DFT results

| compound | space group | functional | bulk modulus K [GPa] |
|---|---|---|---|
| Y2Zr3Ge4 | P21/c | r2SCAN+rVV10 | 111 |